HSE06 gives an unsaturated bond on a Ge atom bonded to three other Ge atoms, close to the interface of Al2O3 on Ge(001) (0.7 Å into the Ge from interface 1, the upper (001) face of Ge against Al2O3, total charge 0, reaction: Ge-H + H2O → Ge-OH + H2) (remark: one path at one site in one model; an end point may not be fully relaxed; the path dips below its start; not checked against measurements) a reactant-state energy measured from the neutral passivated site and a gas-phase H2O molecule at infinite separation of 0.50 eV.
r²SCAN+rVV10 predicts that a silicon dangling bond with two O back-bonds and one Si back-bond near the SiO2/Si(001) interface (model no. 2) (0.9 Å into the amorphous SiO2 from interface 1, total charge 0, reaction: Si-F + H2O → Si-OH + HF) (remark: one path at one site in one model; not checked against measurements) has a reactant-state energy measured from the neutral passivated site and a gas-phase H2O molecule at infinite separation of -0.44 eV and a TS energy vs. isolated neutral passivated site + H2O(g) of 0.85 eV.